| Formula | System | Theory | Remark | Result |
|---|---|---|---|---|
| clean a-HfO2 surface | reaction Ru(tmm)(CO)3 → RuC7H6O3* (in which its C bonds to the surface's O; Ru(tmm)(CO)3 = tricarbonyl(trimethylenemethane)ruthenium), 1.19 nm² supercell | r2SCAN+rVV10 | this method missed its lab check on barriers; one patch of a glass that a learned potential made; the adsorbed molecule has a nearly broken bond | activation barrier (from the adsorbed state) 0.32 eV |
| bare TiN(100) | reaction 2 PC6H6O3* → PC6H6O2* + PC6H5O3* + HO* at a full inhibitor layer of phenylphosphonic acid (bound by PhPO3H2 → PC6H6O3* + ½ H2; 4.5 per nm²), 1.78 nm² cell | transition-state theory on rev-vdW-DF2//r2SCAN+rVV10 | r2SCAN+rVV10 missed its lab check on layers' densities and losses; a higher saddle may lie on the way; other bonds change too; with estimated vibrations | Arrhenius activation energy of the forward reaction (250 °C) 1.74 eV; log10 of the rate constant of the forward reaction in s⁻¹ (250 °C) -2.5; log10 of the forward rate per site in s⁻¹, ignoring the reverse reaction (250 °C) -2.5 |
| amorphous SiO2 film surface with an areal OH density of 4.1/nm² | reaction OH* + Si(OH)(OtBu)3 → C12H27O4Si* + H2O (Si(OH)(OtBu)3 = tris(tert-butoxy)(hydroxy)silane) at a full inhibitor layer of (dimethylamino)trimethylsilane (bound by SiMe3(NMe2) + H* → SiC3H9* + C2H7N; 2.8 per nm²), lateral cell area 1.45 nm², under 10 Pa of gas | transition-state theory on HSE06-D3(BJ)//r2SCAN+rVV10 | not checked against measurements; one patch of a glass that a learned potential made; the slab has a lower form; with estimated vibrations | Arrhenius activation energy of the reaction from the adsorbed state (250 °C) 2.89 eV; log10 of the rate constant of the reaction from the adsorbed state in s⁻¹ (250 °C) -15.3; log10 of the reaction probability per collision (250 °C) -28.3 |
| bare ruthenium(0001) | reaction CoCp2 → C10H9Co* + H* (by C-H scission; CoCp2 = bis(cyclopentadienyl)cobalt) at a full inhibitor layer of (dimethylamino)trimethylsilane (bound by SiMe3(NMe2) → SiC5H14N* + ½ H2; 1.9 per nm²), lateral cell area 1.57 nm², under 10 Pa of gas | transition-state theory on r2SCAN+rVV10 | not checked against measurements; an unconfirmed saddle; assumes that the H is carried off; the inhibitors move aside, over an unknown barrier; with estimated vibrations | log10 of the net rate per site in s⁻¹, ignoring competing reactions (150 °C) 0.5; log10 of the net rate per site in s⁻¹, ignoring competing reactions (250 °C) 0.2; log10 of the net rate per site in s⁻¹, ignoring competing reactions (350 °C) 0.1 |
| bare copper(111) | bis(ethylcyclopentadienyl)ruthenium adsorbed on a full inhibitor layer of 1,3-diisopropylimidazol-2-ylidene (bound by IiPr → IiPr*; 1.3 per nm²), lateral cell area 1.48 nm², under 10 Pa of gas | transition-state theory on r2SCAN+rVV10 | not checked against measurements; with estimated vibrations | log10 of the equilibrium fractional coverage by the intact molecule, ignoring reactions (250 °C) -7.4 |
| bare W(110) | reaction [C5H14NSi]* + HfI4 → I* + [C5H14NSi]HfI3* at a full inhibitor layer of (dimethylamino)trimethylsilane (bound by SiMe3(NMe2) → SiC5H14N* + ½ H2; 2.0 per nm²), 1.48 nm² cell, gas at 10 Pa | transition-state theory on r2SCAN+rVV10 | not checked against measurements; the top may be a constrained point on the way into the layer; with estimated vibrations | log10 of the prefactor of the reaction from the adsorbed state in s⁻¹ (250 °C) 12.1; log10 of the rate constant of the reaction from the adsorbed state in s⁻¹ (250 °C) 2.2 |